According to DFT-r2SCAN, a Zn atom (bonded to 4 O; 3.75 Å from the defect) at interstitial H (charge +1; as a hydroxyl; nearest metals Zn at 2.3 Å, Ga at 2.5 Å, In at 2.7 Å, Zn at 2.8 Å and Ga at 3.0 Å) in amorphous oxide with a metal composition of In:Ga:Zn = 1:2:1 (remark: such values missed their lab check; a learned potential made the glass; includes a lasting rearrangement of the glass) has a quadrupole coupling C_Q of ⁶⁷Zn of 18.5 MHz and a field-gradient asymmetry η of 0.51.
At the scalar-relativistic ωB97M-V level, an isolated pair of neutral Cu and Ru atoms (lowest electronic state found, classical scattering by the repulsive part of the potential, by centre-of-mass energy) (remark: not checked against measurements) shows a momentum-transfer cross section (at 100 eV) of 3.92 Å², a momentum-transfer cross section (at 300 eV) of 2.49 Å², a momentum-transfer cross section (at 1000 eV) of 1.40 Å² and a momentum-transfer cross section (at 3000 eV) of 0.765 Å².
At the RPBE//PBE0-D3(BJ) level, the gas-phase reaction SiH3OCH3 → SiHOCH3 + H2 (remark: not checked against measurements) shows a reaction enthalpy at 298 K of 155.9 kJ/mol.
At the ωB97M-V//ωB97X-D3(BJ) level, the gas-phase dissociation GaFI2⁻ → GaFI + I⁻ (remark: not checked against measurements) shows a dissociation energy at 0 K of 1.86 eV.
According to r2SCAN with semicore states, a Zn atom (bonded to 4 O at 1.90 to 2.28 Å) in low-density amorphous InGaZnO4 (5.24 g/cm³) (defect-free, quenched sample 7) (remark: such values missed their lab check; a learned potential made the glass) has a quadrupole coupling C_Q of ⁶⁷Zn of 30.3 MHz.
According to r2SCAN+rVV10, thiophene adsorbed on α-cristobalite SiO2(101) with 2.4 OSiMe3 and 2.4 OH per nm² (coverage 0.61 per nm², intact) (remark: one of several forms of this termination) has a net Bader charge on the adsorbate of 0.03 e and a vacuum level shift on adsorption of -0.05 eV.
At the DFT-r2SCAN level, the (32-52) twin boundary in WC-type MoP shows a radius of the largest interstitial hole, to the nearest nucleus of 2.20 Å.
At the r2SCAN on r2SCAN+rVV10 geometries level, a C atom (bonded to 3 H and O) of intact adsorbed MeOH on clean Ta(110) (coverage 0.81 per nm²) (remark: at best metastable, as a reacted form is lower) shows a Bader charge of C (ground state) of 0.36 e, a Bader charge of C (with the core hole, counting its charge) of -0.74 e and an adsorbate's gain of Bader electrons with the core hole (which overstates the charge transfer) of 0.61.
At the RPBE on r2SCAN+rVV10 geometries level, one Hf atom on a perfect, vacancy-free 1T-PtSe2 ML sheet (freestanding) (remark: the same calculation in r2SCAN+rVV10 missed its lab check) shows a binding energy (at its deepest site, against the free atom, positive if bound) of 6.90 eV.
According to ωB97M-V//r2SCAN+rVV10, a full inhibitor layer of aniline (bound by aniline → C6H6N* + H*) on unpassivated a-HfO2 slab without adsorbates (1.19 nm² cell, 1.7 molecules per nm²) (remark: r2SCAN+rVV10 missed its lab check on layers' densities and losses; one patch of a glass that a learned potential made) has a mean reaction energy per molecule of -2.18 eV and a reaction energy of putting back the most weakly held molecule of -2.48 eV.
At the LAK level, tetragonal TlCu4Se3 (space group P4/mmm) (r2SCAN structure) shows a mean Fermi velocity of 3.55 ×10⁵ m/s.
According to DFT-HSE06, the Sn_Ge-V_Ge associate in diamond-cubic Ge (net spin 1 μB at charge -1 and 0 μB at charge -2) (remark: it has rearranged away from the named sites; depends on the cell's size) has a transition level above valence band (-1/-2) of 0.34 eV and a transition level below conduction band (-1/-2) of 0.45 eV.